Computed values

Formula  Symmetry  Method  Formation energy per atom [eV atom⁻¹]
C<sub>8</sub>H<sub>12</sub>NNaO<sub>10</sub>  P-1, #2  r2SCAN+rVV10  -0.75
La<sub>2</sub>Pd<sub>4</sub>AgSb<sub>3</sub>  P-4m2, #115  r²SCAN  -0.90
V<sub>4</sub>Cr<sub>2</sub>Ge<sub>3</sub>C<sub>3</sub>  C2/c, #15  r²SCAN  -0.36
Sc<sub>2</sub>Mg<sub>3</sub>Zn<sub>2</sub>  Cmmm, #65  r²SCAN  -0.19
La2RuRh3P4  P-4m2  r²SCAN  -1.21
RbY(SeO<sub>4</sub>)<sub>2</sub>  P-3, #147  r²SCAN  -1.69
C<sub>18</sub>H<sub>18</sub>CoN<sub>4</sub>O<sub>6</sub>  P-1, #2  r2SCAN+rVV10  -0.33
Ca<sub>3</sub>Cr<sub>2</sub>(SeO<sub>3</sub>)<sub>6</sub>  R-3c, #167  r2SCAN+U  -1.82
C<sub>8</sub>H<sub>8</sub>O<sub>3</sub>  Cc, #9  r2SCAN+rVV10  -0.35
Pu3NaBr8  #166  r2SCAN+rVV10  -1.86
Sr<sub>5</sub>Zn<sub>5</sub>Ga<sub>2</sub>  C2/m, #12  r²SCAN  -0.25
CoPuF<sub>6</sub>  R-3, #148  r2SCAN+U  -3.25
NaCo2F5  Cmcm  r2SCAN+U  -2.48
Ba<sub>2</sub>PdAg<sub>3</sub>In<sub>4</sub>  P-4m2, #115  r²SCAN  -0.43
MnGeO  P1, #1  r²SCAN  -0.99
InPuSn<sub>2</sub>Br<sub>8</sub>  P-1, #2  r2SCAN+U  -1.17